Crystal; Space group; System; Functional; Remark; Result
HfZrO4; #4; Si substituting for Zr (Si(Zr)), alloy with an ordered atomic arrangement; r2SCAN with HSE06 band edges; "a charge may not be stable; the host's gap may be too narrow; the carriers probably lie mostly on the host's atoms"; "transition level above valence band (0/-1) 4.79 eV; transition level below conduction band (0/-1) 0.92 eV"
alpha-Al2O3; #167; Ir in an interstitial position (Ir(i)), total magnetization (μB): 0 for q = -1, 1 for q = -2; DFT-r2SCAN; "the same atoms are lower as another defect; this method missed its lab check"; "transition level above valence band (-1/-2) 6.25 eV; transition level below conduction band (-1/-2) 0.90 eV"
c-BN; -; Fe in an interstitial position (Fe(i)); DFT-HSE06; "a lower state may be missing; less sure for a partly filled d or f shell; the host's gap may be too narrow; this method missed its lab check"; "transition level above valence band (+2/+1) 2.34 eV; transition level below conduction band (+2/+1) 3.45 eV; transition level above valence band (+1/0) 3.62 eV; transition level below conduction band (+1/0) 2.17 eV; transition level above valence band (0/-1) 4.73 eV; transition level below conduction band (0/-1) 1.06 eV"
Cu adatom defect in free-standing monolayer MoS2 (2H phase); -; -; rev-vdW-DF2; such values missed their lab check; "transition level above valence band (+1/0) 1.06 eV; transition level below conduction band (+1/0) 0.67 eV; transition level relative to the vacuum level (+1/0) -5.10 eV"
wurtzite ZnO; #186; oxygen divacancy (Va(O)–Va(O)), ground-state structure at each charge state q; DFT-HSE06; "the pair may not be bound; its two charges lie on unlike sites or axes; not checked against measurements"; "transition level above valence band (+2/0) 1.90 eV; pressure coefficient of the transition level's height above the valence band (+2/0) -67 meV/GPa; pressure coefficient of the transition level's depth below the conduction band (+2/0) 83 meV/GPa"
cubic InP; #216; Mo substituting for In (Mo(In)); r2SCAN+rVV10 with HSE06 band edges; less sure for a partly filled d or f shell; "transition level above valence band (+1/0) 1.06 eV; transition level below conduction band (+1/0) 0.36 eV"
alpha-TeO2; P41212; interstitial Zn; DFT-HSE06; "a lower state may be missing; the host's gap may be too narrow; this method missed its lab check"; "transition level above valence band (+2/0) 2.57 eV; transition level below conduction band (+2/0) 1.64 eV"
2H-WSe2; -; F substituting for Se (F(Se)); DD-RSH-CAM; this method missed its lab check; "transition level above valence band (+1/0) 0.72 eV; transition level below conduction band (+1/0) 0.79 eV; transition level above valence band (0/-1) 1.38 eV; transition level below conduction band (0/-1) 0.13 eV"
additional aluminum atom in the amorphous MgAl2O4 matrix; -; average of the lowest-energy sites of the cells; r2SCAN+rVV10 on r2SCAN geometries; "not checked against measurements; a learned potential made the glass; a charge between them is left out, as it didn't stay on the guest"; transition level above valence band (+3/+1) 3.35 eV
HfO2; #29; Ti substituting for Hf (Ti(Hf)), total magnetization (μB): 2 for q = +2, 1 for q = +1; DFT-r2SCAN; "the same atoms are lower as another defect; one charge would lose its carrier to a band; the host itself traps this carrier about as well; this method missed its lab check"; "transition level above valence band (+2/+1) -0.24 eV; transition level below conduction band (+2/+1) 5.17 eV"
free-standing 1T-PtSe2 monolayer with Ti at the Se site; -; -; rev-vdW-DF2; "the same atoms are lower as another defect; such values missed their lab check"; "transition level above valence band (+1/0) -0.21 eV; transition level below conduction band (+1/0) 1.52 eV; transition level relative to the vacuum level (+1/0) -6.07 eV; transition level above valence band (0/-1) 1.33 eV; transition level below conduction band (0/-1) -0.03 eV; transition level relative to the vacuum level (0/-1) -4.53 eV"
4H-SiC; P63mc; Li on C's site, on the 2a site with 4 Si neighbours at a mean 1.89 Å; DD-RSH-CAM; a charge may not be stable; "transition level above valence band (+3/+2) 1.47 eV; transition level below conduction band (+3/+2) 1.87 eV; transition level above valence band (+2/+1) 1.59 eV; transition level below conduction band (+2/+1) 1.75 eV; transition level above valence band (+1/0) 2.17 eV; transition level below conduction band (+1/0) 1.16 eV"
wurtzite GaN; #186; Pt substituting for Ga (Pt(Ga)), ground-state structure at each charge state q; DFT-HSE06; not checked against measurements; "transition level above valence band (+1/0) 1.03 eV; pressure coefficient of the transition level's height above the valence band (+1/0) 4 meV/GPa; pressure coefficient of the transition level's depth below the conduction band (+1/0) 34 meV/GPa"
substitutional Pb on the S site in freestanding 2H-WS2 monolayer; -; -; DFT-HSE06; such values missed their lab check; "transition level above valence band (+2/+1) -0.51 eV; transition level below conduction band (+2/+1) 2.87 eV; transition level relative to the vacuum level (+2/+1) -6.62 eV; transition level above valence band (+1/0) 0.48 eV; transition level below conduction band (+1/0) 1.88 eV; transition level relative to the vacuum level (+1/0) -5.63 eV"
K adatom defect on a suspended 1T-PtS2 monolayer; -; -; r2SCAN+rVV10; such values missed their lab check; "transition level above valence band (+1/0) 1.62 eV; transition level below conduction band (+1/0) 0.44 eV; transition level relative to the vacuum level (+1/0) -5.06 eV; transition level above valence band (0/-1) 2.43 eV; transition level below conduction band (0/-1) -0.36 eV; transition level relative to the vacuum level (0/-1) -4.25 eV"
B-Nb2O5; C2/c; interstitial Mo; DD-RSH-CAM; "a lower state may be missing; the guest may have taken a host atom's site; less sure for a partly filled d or f shell; this method missed its lab check"; "transition level above valence band (+5/+3) 3.20 eV; transition level below conduction band (+5/+3) 1.76 eV"
HfSiO4; I41/amd; interstitial W; r2SCAN with HSE06 band edges; "a lower state may be missing; spin-orbit coupling matters here, and is left out; less sure for a partly filled d or f shell; an unsure finite-size correction; the host's gap may be too narrow"; "transition level above valence band (+6/+5) 1.45 eV; transition level below conduction band (+6/+5) 5.80 eV; transition level above valence band (+5/+3) 2.56 eV; transition level below conduction band (+5/+3) 4.68 eV; transition level above valence band (+3/+2) 3.14 eV; transition level below conduction band (+3/+2) 4.11 eV"
zinc-blende SiGe; #216; vacant Ge site (Va(Ge)), chemically ordered alloy, total spin moment of 0 μ_B in the 0 charge state and 1 μ_B in the -1 charge state; DFT-HSE06; "the same atoms are lower as another defect; the spin is unsure"; "transition level above valence band (0/-1) 0.52 eV; transition level below conduction band (0/-1) 0.57 eV"
bixbyite In2O3; -; Hg substituting for In (Hg(In)), ground-state structure at each charge state q; DD-r2SCAN; not checked against measurements; "transition level above valence band (0/-1) 2.02 eV; pressure coefficient of the transition level's height above the valence band (0/-1) 15 meV/GPa; pressure coefficient of the transition level's depth below the conduction band (0/-1) 20 meV/GPa"
tetragonal ZrO2; -; Cr in an interstitial position (Cr(i)); r2SCAN with HSE06 band edges; "a lower state may be missing; less sure for a partly filled d or f shell; the host's gap may be too narrow"; "transition level above valence band (+1/0) 4.78 eV; transition level below conduction band (+1/0) 0.93 eV"
wurtzite AlN; P63mc; Au on Al's site, in its lowest form at each charge; DFT-HSE06; not checked against measurements; "transition level above valence band (0/-1) 1.99 eV; pressure coefficient of the transition level's height above the valence band (0/-1) 7 meV/GPa; pressure coefficient of the transition level's depth below the conduction band (0/-1) 37 meV/GPa"
alpha-quartz SiO2; P3221; interstitial F next to interstitial H, net spin 1 μB at charge +1 and 0 μB at charge 0, in a metastable form at charge 0; DFT-HSE06; -; "transition level above valence band (+1/0) 0.54 eV; transition level below conduction band (+1/0) 7.29 eV"
Al adatom defect on a suspended 1T-HfS2 monolayer; -; -; r2SCAN+rVV10; such values missed their lab check; "transition level above valence band (+2/+1) 0.61 eV; transition level below conduction band (+2/+1) 1.01 eV; transition level relative to the vacuum level (+2/+1) -6.10 eV"
Sb on Te's site in free-standing monolayer 2H-MoTe2; -; -; DFT-HSE06; such values missed their lab check; "transition level above valence band (+1/0) -0.07 eV; transition level below conduction band (+1/0) 1.64 eV; transition level relative to the vacuum level (+1/0) -5.29 eV; transition level above valence band (0/-1) 0.53 eV; transition level below conduction band (0/-1) 1.04 eV; transition level relative to the vacuum level (0/-1) -4.68 eV"